Computed values

fluorine-covered α-cristobalite SiO2(101) at 4.9 F atoms/nm², etch step (*O)SiF3 + FNO(g) → *ONO + SiF4(g) (FNO breaking the last Si-O back bond; once the site has reacted with 2 HF), lateral cell size: 1.63 nm²
functional: HSE06-D3(BJ)//r²SCAN+rVV10 with a ωB97M-V cluster correction
remark: not checked against measurements
ΔE_ads prior to reaction (< 0 when bound): -0.43 eV
energy of the separated products relative to the separated reactants: 0.06 eV
reaction energy from separated reactants to adsorbed products: -0.17 eV
energy required to desorb the volatile reaction product: 0.23 eV

Si(100)-(2×1) surface with every surface dimer terminated by one Cl per atom, etch step (*Si)2(*SiCl)Si• + BCl3(g) → (*Si)2(*SiCl)SiCl + BCl2(g) (the dangling bond taking Cl from BCl3), in-plane supercell area: 1.18 nm2
functional: rev-vdW-DF2//r²SCAN+rVV10
remark: not checked against measurements
ΔE_ads before reaction (negative if bound): -0.31 eV
net reaction energy including product desorption, relative to the separated reactants: 0.92 eV
reaction energy from the separated reactants to the adsorbed products, before desorption: 0.70 eV
reaction energy of the product desorption step: 0.22 eV